Simulation summary

formula & case & method & remark & reaction energy per N atom for NH₃(g) → N* + 3/2 H₂(g), negative if exothermic [eV] \\
\hline
stepped Mo(321) with an adsorbed layer of atomic N & θ_N = 10.8 atoms/nm² & r2SCAN+rVV10 on rescaled rev-vdW-DF2 geometries & the same calculation in rev-vdW-DF2 missed its lab check on pure metals & -0.67 \\
layer of atomic N on the Si-terminated hexagonal MoSi2(10-11) surface & θ_N = 9.8 atoms/nm² & RPBE on rescaled rev-vdW-DF2 geometries & the same calculation in rev-vdW-DF2 missed its lab check on pure metals; the layer reconstructs the surface, and other reconstructions may be lower & 0.47 \\
layer of atomically adsorbed N on the Sc-terminated ScSi(010) face & axes c < a < b, 5.2 N atoms/nm² & rev-vdW-DF2 & this method missed its lab check on pure metals & -0.17 \\